DFT results

With RPBE on rescaled r²SCAN geometries, we obtain for a free-standing (111) slab, 0.62 nm thick, of nickel disilicide (Fm3̄m) (6 atomic planes, Si termination top and bottom, bulk-truncated d12(Si–Ni) = 0.78 Å, 300 K, I ∥ [12̄1]) (remark: not checked against measurements; a slightly lower magnetic state may exist) a ballistic conductance per width (Fermi level shifted by -0.2 eV) of 3.77 G₀/nm, a ballistic conductance per width (Fermi level shifted by -0.1 eV) of 4.08 G₀/nm, a ballistic conductance per width (Fermi level shifted by +0.1 eV) of 5.61 G₀/nm and a ballistic conductance per width (Fermi level shifted by +0.2 eV) of 5.36 G₀/nm. With RPBE on rescaled r²SCAN geometries, we obtain for a free-standing (100) slab, 0.66 nm thick, of tantalum (Im3̄m) (thickness 4 ML, temperature 300 K, current direction [001]) (remark: not checked against measurements) a ballistic conductance per width of 6.42 G₀/nm, a ballistic conductance per cross-sectional area of 0.745 ×10¹⁵ S/m², a ratio to the bulk's ballistic conductance per area of 0.428 and a ratio to the bulk's conductivity (at the same constant relaxation time) of 0.274. Calculations on a free-standing (0001) slab, 0.43 nm thick, of ruthenium (P6₃/mmc) (thickness 2 ML, temperature 300 K, current direction [11̄00]) with RPBE on rescaled r²SCAN geometries (remark: not checked against measurements) yield a ballistic conductance per width of 8.72 G₀/nm, a ballistic conductance per cross-sectional area of 1.57 ×10¹⁵ S/m², a ratio to the bulk's ballistic conductance per area of 1.13 and a ratio to the bulk's conductivity (at the same constant relaxation time) of 0.798. Calculations on a free-standing 0.37 nm thick (101) film of Mo2N (I41/amd) (6 atomic layers, both faces Mo-terminated and cut 0.94 Å above the next Mo/N layer, 300 K, current along [010]) with DFT-r2SCAN (remark: not checked against measurements; magnetic here, unlike the bulk, perhaps spuriously) yield a ballistic conductance per width of 3.10 G₀/nm, a ballistic conductance per cross-sectional area of 0.641 ×10¹⁵ S/m², a ratio to the bulk's ballistic conductance per area of 0.695, a ratio to the bulk's conductivity (at the same constant relaxation time) of 0.588 and a share of the ballistic conductance in the majority spin channel of 44 %. With RPBE on rescaled r²SCAN geometries, we obtain for a free-standing (101) slab, 0.75 nm thick, of copper dialuminide (I4/mcm) (12-atomic-layer slab, both surfaces Al-terminated, unrelaxed spacing of 0.34 Å to the subsurface Cu layer, ordered H adlayer (4.3 atoms/nm²) on the top surface, T = 300 K, transport along [010]) (remark: not checked against measurements) a ballistic conductance per width (Fermi level shifted by -0.2 eV) of 5.28 G₀/nm, a ballistic conductance per width (Fermi level shifted by -0.1 eV) of 4.64 G₀/nm, a ballistic conductance per width (Fermi level shifted by +0.1 eV) of 5.45 G₀/nm and a ballistic conductance per width (Fermi level shifted by +0.2 eV) of 5.52 G₀/nm. With DFT-r2SCAN, we obtain for a free-standing (111) slab, 0.62 nm thick, of copper (Fm3̄m) (thickness 3 ML, temperature 300 K, current direction [101̄]) (remark: not checked against measurements) a ballistic conductance per width (Fermi level shifted by -0.2 eV) of 9.75 G₀/nm, a ballistic conductance per width (Fermi level shifted by -0.1 eV) of 10.1 G₀/nm, a ballistic conductance per width (Fermi level shifted by +0.1 eV) of 10.5 G₀/nm and a ballistic conductance per width (Fermi level shifted by +0.2 eV) of 10.5 G₀/nm. With DFT-r2SCAN, we obtain for a free-standing (100) slab, 0.63 nm thick, of tungsten (Im3̄m) (thickness 4 ML, temperature 300 K, current direction [001]) (remark: not checked against measurements; magnetic here, unlike the bulk, perhaps spuriously; functionals differ widely on its moments) a ballistic conductance per width (Fermi level shifted by -0.2 eV) of 8.18 G₀/nm, a ballistic conductance per width (Fermi level shifted by -0.1 eV) of 8.07 G₀/nm, a ballistic conductance per width (Fermi level shifted by +0.1 eV) of 8.22 G₀/nm and a ballistic conductance per width (Fermi level shifted by +0.2 eV) of 9.07 G₀/nm. Calculations on a free-standing 1.11 nm thick (111) film of Ir (Fm-3m) (5 atomic layers, with 7.8 Cl atoms/nm² adsorbed in an ordered layer on the top face, 300 K, current along [1-21]) with PBEsol + non-self-consistent spin-orbit coupling on rescaled r²SCAN geometries (remark: not checked against measurements; the adsorbed atoms are so close that they probably repel and overlap) yield a ballistic conductance per width of 20.9 G₀/nm, a ballistic conductance per cross-sectional area of 1.46 ×10¹⁵ S/m², a ratio to the bulk's ballistic conductance per area of 0.761, a ratio to the bulk's conductivity (at the same constant relaxation time) of 0.513 and a ratio to the clean film's ballistic conductance (along the same crystal direction) of 0.851. Calculations on a free-standing (111) slab, 1.15 nm thick, of niobium (Im3̄m) (thickness 12 ML, temperature 300 K, current direction [12̄1]) with PBEsol on rescaled r²SCAN geometries (remark: not checked against measurements; functionals differ widely on its moments) yield a ballistic conductance per width of 8.01 G₀/nm, a ballistic conductance per cross-sectional area of 0.545 ×10¹⁵ S/m², a ratio to the bulk's ballistic conductance per area of 0.283 and a ratio to the bulk's conductivity (at the same constant relaxation time) of 0.109. Calculations on a free-standing (111) slab, 0.74 nm thick, of nickel monoaluminide (Pm3̄m) (9 atomic layers thick, Al-terminated top and bottom, top side covered with 7.1 ordered Cl adatoms per nm², current in the [101̄] direction at 300 K) with RPBE on rescaled r²SCAN geometries (remark: not checked against measurements) yield a ballistic conductance per width of 8.62 G₀/nm, a ballistic conductance per cross-sectional area of 0.882 ×10¹⁵ S/m², a ratio to the bulk's ballistic conductance per area of 0.884, a ratio to the bulk's conductivity (at the same constant relaxation time) of 0.789 and a ratio to the clean film's ballistic conductance (along the same crystal direction) of 0.866. Calculations on a free-standing 1.78 nm thick (11-20) film of MoP (P-6m2) (11 atomic layers, 300 K, current along [0001]) with RPBE on rescaled r²SCAN geometries (remark: not checked against measurements; functionals differ widely on its moments) yield a ballistic conductance per width of 11.6 G₀/nm, a ballistic conductance per cross-sectional area of 0.501 ×10¹⁵ S/m², a ratio to the bulk's ballistic conductance per area of 0.680 and a ratio to the bulk's conductivity (at the same constant relaxation time) of 0.317. With DFT-r2SCAN, we obtain for a free-standing (001) slab, 1.95 nm thick, of tungsten disilicide (I4/mmm) (15 atomic planes, Si termination top and bottom, bulk-truncated d12(Si–W) = 1.29 Å, 300 K, I ∥ [010]) (remark: not checked against measurements) a ballistic conductance per width of 5.73 G₀/nm, a ballistic conductance per cross-sectional area of 0.227 ×10¹⁵ S/m², a ratio to the bulk's ballistic conductance per area of 1.77 and a ratio to the bulk's conductivity (at the same constant relaxation time) of 1.37. With RPBE on rescaled r²SCAN geometries, we obtain for a free-standing 0.75 nm thick (100) film of IrAl (Pm-3m) (5 atomic layers, both faces Al-terminated, 300 K, current along [010]) (remark: not checked against measurements) a ballistic conductance per width of 5.08 G₀/nm, a ballistic conductance per cross-sectional area of 0.520 ×10¹⁵ S/m², a ratio to the bulk's ballistic conductance per area of 1.51, a ratio to the bulk's conductivity (at the same constant relaxation time) of 0.883 and a share of the ballistic conductance in the better-conducting spin channel of 50 %. With RPBE on rescaled r²SCAN geometries, we obtain for a free-standing (010) slab, 0.67 nm thick, of nickel monosilicide (Pnma) (4 atomic planes, ordered array of 3.5 H adatoms per nm² on the upper surface, at 300 K, current flow in the [001] direction) (remark: not checked against measurements) a ballistic conductance per width (Fermi level shifted by -0.2 eV) of 3.34 G₀/nm, a ballistic conductance per width (Fermi level shifted by -0.1 eV) of 2.82 G₀/nm, a ballistic conductance per width (Fermi level shifted by +0.1 eV) of 2.56 G₀/nm and a ballistic conductance per width (Fermi level shifted by +0.2 eV) of 3.61 G₀/nm. Calculations on a free-standing (100) slab, 3.04 nm thick, of rhodium metal (Fm3̄m) (thickness 16 ML, temperature 300 K, current direction [001]) with RPBE on rescaled r²SCAN geometries (remark: not checked against measurements) yield a ballistic conductance per width (Fermi level shifted by -0.2 eV) of 71.6 G₀/nm, a ballistic conductance per width (Fermi level shifted by -0.1 eV) of 72.4 G₀/nm, a ballistic conductance per width (Fermi level shifted by +0.1 eV) of 72.9 G₀/nm and a ballistic conductance per width (Fermi level shifted by +0.2 eV) of 74.2 G₀/nm. With DFT-r2SCAN, we obtain for a free-standing 0.46 nm thick (111) film of Mo3Al (Pm-3n) (7 atomic layers, both faces Al-terminated, 300 K, current along [1-21]) (remark: not checked against measurements) a ballistic conductance per width (Fermi level shifted by -0.2 eV) of 1.01 G₀/nm, a ballistic conductance per width (Fermi level shifted by -0.1 eV) of 2.17 G₀/nm, a ballistic conductance per width (Fermi level shifted by +0.1 eV) of 2.35 G₀/nm and a ballistic conductance per width (Fermi level shifted by +0.2 eV) of 2.15 G₀/nm.